| Crystal | Space group | Case | Theory | Remark | Result |
|---|---|---|---|---|---|
| ordered Cd0.75Zn0.25S0.5Te0.5 | P3m1, #156 | - | hybrid DFT (HSE06) | - | atomic volume 28.7 A^3/atom |
| YbAl3B4O12 | R32, #155 | neutral missing aluminum atom (v_Al), 40-atom supercell, elemental reference states | DFT-PBEsol | - | defect formation energy 13.44 eV |
| ordered In0.25Ga0.75P0.75Sb0.25 | Pmm2, #25 | neutral native gallium interstitial (Ga_i), 32-atom supercell, elemental reference states | DFT (LDA) | doubtful: it includes the strain energy of another functional's geometry | defect formation energy 2.31 eV |
| ZrTi4NbN6 | P3m1 | neutral Nb vacancy, 48-atom cell | DFT (r2SCAN) | - | density of states within about 0.4 eV of the Fermi energy 0.382 states/eV per atom |
| TaPt9Cu2 | P4/mmm, #123 | substitutional molybdenum impurity at the tantalum site (Mo_Ta), 1/4 substitution | DFT-PBEsol | - | substitutional energy 1.87 eV |
| AgCuSn | F-43m | (110) surface, 10.7 Å film | DFT (r2SCAN) | - | specific surface energy 0.90 J m⁻² |
| Pt3ZnPb2 | Cmcm, #63 | - | SevenNet-l3i5 (machine-learned potential) | doubtful: it relaxed to a cell whose proportions differ from the given one's by over 8% | Debye temperature Θ_D from the average sound velocity 161.9 K |
| TiZrNiSi3 | Pm | - | HLE17 | - | density of states within about 0.4 eV of the Fermi energy 0.603 states/eV per atom |
| CuHgSI | Pna21, #33 | (100) surface plane, 10.6 Å slab | r²SCAN+SOC | - | valence band maximum below the vacuum level 5.25 eV |
| ScNi2Zn | P4/mmm, #123 | (110) surface plane, 8.8 Å slab | hybrid DFT (HSE06) | - | density of states within about 0.2 eV of the Fermi energy 0.317 states/eV per atom |
| Au3Ag7In2 | P2/m, #10 | substitutional zinc impurity at the indium site (Zn_In), 1/4 substitution | DFT-PBEsol | - | substitutional energy 0.31 eV |
| Hf2PdCu2 | P4/mbm, #127 | - | OFR2 | - | density of states within about 0.4 eV of the Fermi energy 0.755 states/eV per atom |